Computed values

We ran TM on Ta_Ti in L12 TiPd3 (1-in-8 replacement) (remark: doubtful) and found that its density of states N(E) averaged over approximately EF ± 0.4 eV is 1.057 states/eV per atom. When Bi_Po in tetragonal ThOPo in P4/nmm, No. 129 (1-in-8 replacement) is calculated with PBEsol, the a-axis lattice constant is 4.126 Å, the c-axis length is 7.849 Å, the average distance from the dopant site to its 8 nearest neighbors is 3.456 Å and the relative change in volume per atom is -6.784 %. We ran TM on In_Pd in tetragonal PdGa4Al in I4/mcm, No. 140 (1-in-4 replacement) (remark: doubtful) and found that its density of states N(E) averaged over approximately EF ± 0.4 eV is 0.300 states/eV per atom. When Va_S^{×} in rhombohedral BaCu3S3 in R-3, No. 148 (28-atom supercell, referenced to the pure elements) is calculated with PET-OMAD-S (machine-learned potential), the E_f is 1.64 eV. When a slab cut parallel to the (110) plane of MgNi2Ga (ca. 8 Å thick) is calculated with r²SCAN (remark: doubtful), the density of states N(E) averaged over approximately EF ± 0.2 eV is 0.460 states/eV per atom. We ran PBEsol+U on MgGeAs2 in I-42d and found that its computed widest band gap in the vicinity of the Fermi level is 0.695 eV and its computed energy of the lowest unoccupied state relative to the highest occupied state is 0.695 eV. We ran WC on tetragonal Cr6N2AsP in I-42m, No. 121 and found that its density of states N(E) averaged over approximately EF ± 0.4 eV is 1.018 states/eV per atom and its largest on-site spin moment is 0.001 Bohr magnetons. We ran BEEF-vdW on Y4Hf2As3P3 in Cm and found that its enthalpy of formation is -1.41 eV/atom. When monoclinic Pb4Sn4S2Te3Se3 in P2/m, No. 10 is calculated with PET-MAD-S 1.6 (machine-learned potential), the enthalpy of formation is -0.47 eV/atom. When Au_Sn in PbCl2-type SnCl2 (1-in-8 replacement) is calculated with rev-vdW-DF2, the total spin moment per cell is 0.999 Bohr magnetons and the largest on-site spin moment is 0.405 Bohr magnetons. We ran optB86b-vdW on monoclinic SnPt2S2Se4 in C2/m, No. 12 (remark: doubtful: it includes the strain energy of another functional's geometry) and found that its enthalpy of formation is -0.44 eV/atom. When orthorhombic TiMn2Ga3 in Cmmm, No. 65 is calculated with PBEsol, the bulk elastic modulus is 121 GPa.